Simulation summary

UCoAl (P-62m), +2.25% biaxial strain in the (0001) plane by optB86b-vdW → average DOS within approximately ±0.2 eV of the Fermi level 1.473 states/eV per atom, spin polarisation near the Fermi level 53.27 %, maximum spin magnetic moment on a single atom 1.177 μ_B
PbBeN2 (I-42d) by MACE-MPA-0 (machine-learned potential) → cell volume per atom 12 Å³/atom
SnCa2Sr4GeTe8 (C2/m) by GGA-PBEsol → cell volume per atom 33 Å³/atom
RbCsH2 (P4/mmm), +1.2% biaxial strain in the (110) plane by GGA-PBEsol → strain energy 0.578 meV/atom, average in-plane stress (σxx + σyy)/2 (tensile > 0) 0.373 GPa
AlPt2Mn (Cmmm), +3% biaxial strain in the (010) plane by rVV10 (remark: not the ground state) → orbital part of the moment on the most strongly magnetic element 0.051 μ_B, strain energy 12.23 meV/atom, average in-plane stress (σxx + σyy)/2 (tensile > 0) 3.471 GPa
MnZrSb (P4/nmm) by r²SCAN → cell volume per atom 19 Å³/atom
W3NbSe7Te (P3m1) by GGA-PBEsol → average DOS within approximately ±0.4 eV of the Fermi level 0.263 states/eV per atom
SnZnEr (P63/mmc) by HSE06 → average DOS within approximately ±0.2 eV of the Fermi level 0.390 states/eV per atom, spin polarisation near the Fermi level -7.65 %, maximum spin magnetic moment on a single atom 3.035 μ_B
Li3NpS4 (C2/c) by PBEsol+SOC → net magnetic moment μ 0.2 μ_B/atom
Nb4Hf (C2/m) by GGA-PBEsol → cell volume per atom 18 Å³/atom
IrPdNi4Ge4Si2 (I4mm) by HSE06 → average DOS within approximately ±0.4 eV of the Fermi level 0.334 states/eV per atom
NaInAs (C2/m) by PET-MAD-S 1.6 (machine-learned potential) → E_form -0.5 eV per atom
UH2O4 (Cmce), +2% biaxial strain in the (100) plane by GGA-PBEsol → static k value 11
CdI2-type silicon(IV) sulfide, +4.5% shear strain between [0001] and [11-20] by r2SCAN+D3(BJ) (remark: doubtful) → reciprocal of the direction-averaged inverse hole effective mass 0.588 m_e
ZnCdMg2S4 (P3m1) by GGA-PBEsol → electron effective mass m* 0.21 m_e
digallium triselenide (Ga2Se3) (P61) by B1WC → calculated energy band gap 1.9 eV; vs experimental value: Ga2Se3 (phase not stated): band gap 1.9 eV
CuCo7Nb3Ti (R3m), -4.5% uniaxial strain along [11-20] by r²SCAN (remark: doubtful) → strain energy 27.05 meV/atom
Ta3SiC (Cmcm) by SOGGA11 → cell volume per atom 15 Å³/atom
CuLi7 (C2/m) by MS-PBEl (remark: doubtful: it includes the strain energy of another functional's geometry) → relative total energy (Cmmm phase taken as zero) 1.65 meV/atom
beta-cristobalite silicon dioxide (I-42d), +1.2% biaxial strain in the (100) plane by r²SCAN → strain energy 1.118 meV/atom, average in-plane stress (σxx + σyy)/2 (tensile > 0) 1.218 GPa
Y3O2 (R-3m) by GGA-PBEsol → bulk modulus 103 GPa
CdCuPdLa (R3m) by HSE06 → average DOS within approximately ±0.2 eV of the Fermi level 0.452 states/eV per atom, Fermi velocity averaged over the Fermi surface 6.346 10⁵ m/s
BaAlGeH (P3m1), +1.5% uniaxial strain along [0001] by TASK → reciprocal of the direction-averaged inverse hole effective mass 0.913 m_e
Hg2SO4 (P2/c) by r²SCAN (remark: doubtful: it includes the strain energy of another functional's geometry) → E_form -1.1 eV per atom; vs experimental value: formation enthalpy -743.09 kJ/mol (298 K)